Computed values

Crystal & Space group & System & Theory & Remark & Result \\
\hline
tetragonal silica (SiO$_2$) & P4$_1$2$_1$2, no. 92 & α-cristobalite, uniaxial tension along [001], other stresses relaxed & DFT-r2SCAN & - & volumetric strain at a tensile strain of 1% 1.3 %; volumetric strain at a tensile strain of 2.5% 3.2 % \\
Co & P63/mmc & under a constant hydrostatic pressure of 8 GPa, in shear on (0001) along [1-100], other stresses relaxed, stress and strain counted from the hydrostatic state & DFT-PBEsol & - & shear-induced dilatation at 14% shear strain 0.9 % \\
ruthenium (Ru) & P6$_3$/mmc, no. 194 & ordered alloy with W substituting for 1 of 16 Ru atoms, charge-neutral Ru$_{15}$W cell with P$\bar{6}$m2 symmetry, under [0001] uniaxial tensile stress, remaining stresses zero & DFT-r2SCAN & - & volumetric strain at a tensile strain of 14.1% 8.2 %; volumetric strain at a tensile strain of 14.4% 8.4 %; volumetric strain at a tensile strain of 15% 8.7 % \\
cubic cadmium telluride (CdTe) & F$\bar{4}$3m, no. 216 & [100] compression with full transverse and shear relaxation & DFT-r2SCAN & - & ΔV/V$_0$ at a compressive strain of 12% -2.8 %; ΔV/V$_0$ at a compressive strain of 14% -3.4 %; ΔV/V$_0$ at a compressive strain of 16% -4.0 %; ΔV/V$_0$ at a compressive strain of 18% -4.8 %; ΔV/V$_0$ at a compressive strain of 20% -5.6 %; ΔV/V$_0$ at a compressive strain of 22% -6.5 % \\
rhombohedral antimony telluride (Sb$_2$Te$_3$) & R$\bar{3}$m, no. 166 & tetradymite structure, tensile loading in the [10$\bar{1}$0] direction, all other stress components relaxed to zero & r2SCAN+rVV10 & past the first instability in r2SCAN+rVV10 & volumetric strain at a tensile strain of 20% 1.2 %; volumetric strain at a tensile strain of 22.5% 1.3 %; volumetric strain at a tensile strain of 23.5% 1.7 %; volumetric strain at a tensile strain of 25% 2.2 %; volumetric strain at a tensile strain of 27.5% 3.4 % \\
molybdenum (Mo) & Im$\bar{3}$m, no. 229 & ordered alloy with Nb substituting for 1 of 16 Mo atoms, uncharged Mo$_{15}$Nb ordered cell, symmetry Pm-3m, pulled along [100] under uniaxial stress & DFT-r2SCAN & - & volumetric strain at a tensile strain of 1% 0.5 %; volumetric strain at a tensile strain of 2.5% 1.2 %; volumetric strain at a tensile strain of 5% 2.5 %; volumetric strain at a tensile strain of 7.5% 3.7 %; volumetric strain at a tensile strain of 10% 4.7 %; volumetric strain at a tensile strain of 12.5% 5.4 % \\